First-principles data

| Compound | Symmetry | System | Theory | Theoretical VBM–CBM gap [eV] | expt. |
|---|---|---|---|---|---|
| monoclinic HfO2 | - | biaxial ε∥ = +1.5%, (100) plane | HSE06@PBE | 5.79 | unstrained HfO2 (monoclinic, P21/c): band gap 5.8 eV |
| zinc-blende CdTe | F-43m | - | HSE03 | 1.36 | band gap 1.44 eV (298 K) |